Crystal & Case & Functional & Remark & Result \\
\hline
In-Ga-O in the amorphous phase (In:Ga at. ratio 1:2) & O atom (bonded to 3 Ga; 3.30 Å from the defect) at an O vacancy holding one H (charge -1; as H on metal; the missing O was bonded to 3 In and 1 Ga; nearest metals Ga at 1.8 Å, In at 2.2 Å, In at 2.4 Å, In at 2.7 Å and Ga at 2.8 Å) & r2SCAN & such values missed their lab check; a learned potential made the glass; metals trap two of the electrons, and in HSE06 such forms are almost never as stable as charge +1; includes a lasting rearrangement of the glass & ¹⁷O quadrupole coupling constant (C_Q) 3.92 MHz; quadrupolar asymmetry 0.57 \\
aqueous-phase oxidation of Si(GeH3)(OH)2-GeH3 (a cluster representing SiGe) at the Si-Ge bond by the HO2⁻ ion & multistep oxidation in 1 M etchant with 6 extra explicit solvent waters & LC-ωPBE-D3(BJ)/SMD//B3LYP-D4 & this method missed its lab check; the change with temperature is unreliable; ωB97M-V's barriers for Ge and SiGe are far above those from measured etch rates & log10 of the reaction rate per bond in 1/s from the Eyring equation at 80 °C with 1 M etchant 3.6 \\
interstitial H at the interfaces of SiO2 on both polar surfaces of Al0.25Ga0.75N & 2.4 Å into the amorphous SiO2 from interface 1, the metal face, (0001), of Al0.25Ga0.75N against SiO2, bonded to 1 O at charge +1, bonded to 1 Al + 1 Si at charge -1, Fermi level at the VBM of Al0.25Ga0.75N, against H2 molecules & r2SCAN & one site in one model; not checked against measurements & formation energy, charge state +1 -1.99 eV \\
zinc-blende ZnS & N_S, M_tot = 1 μ_B at q = +2, M_tot = 0 μ_B at q = +1 & HISS & it has rearranged away from the named sites; the carrier changes its orbital on the way; such barriers missed their lab check, and real ones can be far lower & Marcus electron-capture barrier, q = +2 1.59 eV; E_b,p (classical, CC diagram, q = +1 before capture) 0.13 eV; Marcus-theory energy barrier to hole capture, initial charge +1 0.08 eV \\
clean AlN(10-10) surface & ordered monolayer of the thiol C11H24OS (R-SH → RS* + H*, R = 11-hydroxyundecyl, H* on a surface anion), 3.24 molecules per square nanometre, with 1 in the computational cell & r2SCAN+rVV10 on rev-vdW-DF2 geometries & not checked against measurements & SAM formation energy per molecule vs the unfunctionalized surface and gas-phase precursor (negative if exothermic) -4.04 eV \\
transition state for the gas-phase ligand-exchange reaction InF3 + SiH(CH3)3 → InHF2 + SiF(CH3)3 & reaction path with 2S+1 = 1 & ωB97X-D3(BJ) & - & imaginary frequency ν‡ (absolute value) 179 cm⁻¹; d(In–Si) of the additional bond between the reactants 3.01 Å; MBO of the extra In–Si bond between the two reactants 0.16; sum of Hirshfeld atomic charges Σq over the fragment from reactant 1 -0.16 e \\
CH3CHCHC(a) → CH2CHCHC(a) + H(a) on the Rh(100) facet & - & RPBE//rev-vdW-DF2 & not checked against measurements & reaction energy at infinite separation of the adsorbed species 0.16 eV \\
H3O⁺-mediated Si–C bond hydrolysis in Si(OH)3–CH3 (low-k SiCOH cluster model) in aqueous solution & 4 additional explicit water molecules, 1 M etchant, dissociative pathway & PBE0-D3(BJ)/SMD//B3LYP-D4 & this method missed its lab check; a structure keeps a stray imaginary mode; probably too high, as the hydronium must stay beside the bond & Gibbs energy of the first transition state relative to the separated reactants (Si-C breaks and H transfer, 25 °C) 159.9 kJ/mol \\
In-Zn-O in the amorphous phase (In:Zn at. ratio 1:5) & Zn atom (bonded to 4 O; 2.35 Å from the defect) at interstitial H (charge -1; as a hydroxyl; nearest metals Zn at 2.4 Å, Zn at 2.4 Å, Zn at 2.4 Å, Zn at 2.6 Å and Zn at 2.7 Å) & HSE06 on r2SCAN geometries & such values missed their lab check; a learned potential made the glass; metals trap two of the electrons, and in HSE06 such forms are almost never as stable as charge +1; includes a lasting rearrangement of the glass; the sign means little, as η is near 1 & nuclear quadrupole coupling constant C_Q of ⁶⁷Zn 22.0 MHz \\
(110) face of AlAs, otherwise bare & reaction SH* → S* + H* (decomposition of an adsorbed fragment; the group's H moves to a surface As atom that is three or more bonds from its site, and its S atom bonds to a surface Al atom that is two bonds from its site) at two bonded surface atoms (Al-SH and As-H), 1.36 nm² surface cell & r2SCAN+rVV10 & the saddle covers only part of the step & ZPE correction to E_a 0.00 eV \\
alpha-GaN & Fe_Ga–Li_Ga center, charge -2, Cs symmetry, local vibrational mode: the highest of 9, mostly of atoms other than the defect's Li & r2SCAN & may lie within the host's longitudinal optical band & harmonic frequency ω 758 cm⁻¹ \\
a single Fe adatom at an A step (with a square microfacet) of Pd(111) & - & RPBE & the same calculation in r2SCAN+rVV10 missed its lab check on metal adatoms; the adatom is metastable, as it's lower once it enters or rearranges the surface; the slab's magnetism may be an artefact & adsorption energy at the base of the step, with respect to an isolated atom (negative means binding) -4.297 eV \\